First-principles data

We ran rev-vdW-DF2 on Mo(NMe2)4 adsorbed on bare θ-TaN(0001), ending in Ta (intact molecule, surface coverage 1.12 nm^-2) (remark: partly dissociated, with a bond stretched by over 18%; the surface is metastable, as it has a lower form; at best metastable, as a reacted form is lower in r2SCAN+rVV10) and found that its shortest bond from adsorbate Mo to surface Ta is 2.55 Å.